Computed values

With DFT (PBEsol), we obtain for rhombohedral Sc2SeP in R3m a C13 of 56.39 GPa, a C33 of 192.9 GPa, a C44 of 68.92 GPa, a Drude plasma energy ħω_p averaged over directions of 3.245 eV, an in-plane Drude plasma frequency of 3.859 eV and a Drude ħω_p (c-axis component) of 1.343 eV. With vdW-DF-C09, we obtain for trigonal PdKCsC2 in P3m1 a C13 of 15.98 GPa, a C33 of 257.6 GPa, a C44 of 5.24 GPa and a Poisson's ratio (Hill) of 0.347. Calculations on hexagonal CuRbTe in P-6m2 with DFT (PBEsol) yield a C13 of 10.57 GPa, a C33 of 41.12 GPa, a C44 of 13.22 GPa, a Poisson's ratio (Hill) of 0.250, a polycrystalline longitudinal sound velocity of 3.379 km s⁻¹ and a polycrystalline transverse sound velocity of 1.950 km s⁻¹. Calculations on hexagonal KGeAs in P63mc with DFT (PBEsol) yield a C13 of 18.64 GPa, a C33 of 54.66 GPa, a C44 of 20.49 GPa, a Poisson's ratio (Hill) of 0.236, a polycrystalline longitudinal sound velocity of 4.070 km s⁻¹ and a polycrystalline transverse sound velocity of 2.392 km s⁻¹. Calculations on tetragonal Al3Co4W in I4/mmm with DFT (PBEsol) yield a C13 of 155.5 GPa, a C33 of 315.6 GPa, a C44 of 137.0 GPa, a maximum site-projected spin moment of 0.750 μ_B, a Poisson's ratio (Hill) of 0.279 and a polycrystalline longitudinal sound velocity of 6.355 km s⁻¹. Calculations on RaMgBiH in P3m1 with DFT (PBEsol) yield a C13 of 18.49 GPa, a C33 of 36.09 GPa, a C44 of 26.45 GPa, a Poisson's ratio (Hill) of 0.221, a polycrystalline longitudinal sound velocity of 2.977 km s⁻¹ and a polycrystalline transverse sound velocity of 1.782 km s⁻¹. Calculations on tetragonal NbGe2 in I4/mmm with optB88-vdW yield a C13 of 61.44 GPa, a C33 of 257.3 GPa, a C44 of 124.8 GPa, a Poisson's ratio (Hill) of 0.183, a polycrystalline longitudinal sound velocity of 5.756 km s⁻¹ and a polycrystalline transverse sound velocity of 3.585 km s⁻¹. With DFT (PBEsol), we obtain for Y2OSeF2 in R-3m a C13 of 63.81 GPa, a C33 of 195.2 GPa, a C44 of 59.68 GPa, a Poisson's ratio (Hill) of 0.289, a polycrystalline longitudinal sound velocity of 5.843 km s⁻¹ and a polycrystalline transverse sound velocity of 3.185 km s⁻¹. Calculations on hexagonal Co3AlGe2 in P6/mmm with DFT (PBEsol) yield a C13 of 99.76 GPa, a C33 of 341.7 GPa, a C44 of 88.63 GPa, a maximum site-projected spin moment of 0.076 μ_B, a Poisson's ratio (Hill) of 0.269 and a polycrystalline longitudinal sound velocity of 6.455 km s⁻¹. With DFT-LDA, we obtain for tetragonal AgK5O2Po in P4/mmm a C13 of 16.62 GPa, a C33 of 60.58 GPa, a C44 of 7.98 GPa, a Poisson's ratio (Hill) of 0.303, a polycrystalline longitudinal sound velocity of 3.495 km s⁻¹ and a polycrystalline transverse sound velocity of 1.859 km s⁻¹. Calculations on tetragonal ZnRb2GeSe4 in I-42m with DFT (PBEsol) yield a C13 of 8.64 GPa, a C33 of 78.48 GPa, a C44 of 10.11 GPa, a Poisson's ratio (Hill) of 0.268, a polycrystalline longitudinal sound velocity of 2.955 km s⁻¹ and a polycrystalline transverse sound velocity of 1.664 km s⁻¹. Calculations on BeZn4S3Se2 in R3m with DFT (PBEsol) yield a C13 of 43.91 GPa, a C33 of 149.5 GPa, a C44 of 29.09 GPa, a Poisson's ratio (Hill) of 0.304, a polycrystalline longitudinal sound velocity of 5.161 km s⁻¹ and a polycrystalline transverse sound velocity of 2.741 km s⁻¹. Calculations on Sr3SeTe2 in P-3m1 with DFT (PBEsol) yield a C13 of 27.45 GPa, a C33 of 60.91 GPa, a C44 of 32.54 GPa, a Poisson's ratio (Hill) of 0.243, a polycrystalline longitudinal sound velocity of 3.800 km s⁻¹ and a polycrystalline transverse sound velocity of 2.215 km s⁻¹. Calculations on KAlS2 in R-3m with DFT (PBEsol) yield a C13 of 28.40 GPa, a C33 of 114.8 GPa, a C44 of 32.83 GPa, a Poisson's ratio (Hill) of 0.250, a polycrystalline longitudinal sound velocity of 6.312 km s⁻¹ and a polycrystalline transverse sound velocity of 3.645 km s⁻¹. Calculations on tetragonal Cu2RuV in P4/mmm with HSE06 hybrid DFT yield a C13 of 139.6 GPa, a C33 of 280.2 GPa, a C44 of 109.1 GPa and a Poisson's ratio (Hill) of 0.355. Calculations on tetragonal ordered Rb1.5K0.5Te in P-4m2 with DFT (PBEsol) yield a C13 of 8.71 GPa, a C33 of 21.65 GPa, a C44 of 5.46 GPa, a Poisson's ratio (Hill) of 0.304, a polycrystalline longitudinal sound velocity of 2.578 km s⁻¹ and a polycrystalline transverse sound velocity of 1.367 km s⁻¹.